LaPt3S4 [Pm-3n, cubic]
functional: r2SCAN
formation enthalpy: -1.08 eV/atom

La2SbO2 [Ibam]
functional: PBE
crystal density: 6.02 g cm⁻³
cohesive energy per atom: 6.19 eV/atom